Simulation summary

With PBEsol, we obtain for aluminum at the tin position (Al(Sn)) (site 1 of 2) in CdZnSn2O6 [R3] (1 in 8) an a-axis length of 5.371 Å, a lattice parameter c of 14.36 Å, an average of the 6 shortest interatomic distances from the doping site of 1.948 Å and a relative variation of the volume per atom of -1.966 %.
With PBE, we obtain for In3Ga2P3As2 [Imm2] an a-axis length of 4.138 Å, a unit-cell edge length b of 4.147 Å, a lattice parameter c of 29.47 Å, a calculated density of 4.771 g cm⁻³, a mean distance to the closest neighbouring atom of 2.524 Å and a minimum interatomic distance of 2.439 Å.